formula, system, theory, remark, result
the reaction Rh(C2H4)(CO)2* → Rh(CO)2* + C2H4* on Rh(111), -, rev-vdW-DF2, this method puts whole depositions too far uphill, reaction energy at infinite separation of the adsorbed species 0.20 eV
the aqueous cleavage of the Ge-Ge bond of GeH2(OH)-GeH3 (a cluster model of germanium) by HF, "3 further explicit waters, etchant at 1 mol/L, associative path", ωB97M-V/SMD//B3LYP-D4, "this method missed its lab check; no saddle was found, so a constrained structure stands in for it", electronic energy of TS2 (Ge–Ge bond cleavage) relative to separated reactants 97.1 kJ/mol
zinc blende InP, "As replacing In (As_In), neutral, 1e20 defects/cm³, 300 K, relaxation-time approximation", r²SCAN + T-matrix and Boltzmann transport, this method missed its lab check, phonon frequency at 50% cumulative lattice thermal conductivity 1.3 THz; cutoff phonon mean free path for 50% accumulation of κ_lat 120 nm
"HfO2(-111) (monoclinic, hydroxylated, 2.3 terminal OH nm⁻² + 2.3 bridging OH nm⁻²)", "surface Hf atom (bonded to 6 O, and to S of the adsorbate; 1.8 Å below the adsorbate-free surface's top heavy atom) beside intact adsorbed H2S, coverage 0.76 per nm²", HSE06 ΔSCF on r²SCAN+rVV10 geometries, "its lab check passed, but had no case like this; less sure for a transition metal in a compound", Hf 4f7/2 binding energy shift relative to the substrate peak 0.12 eV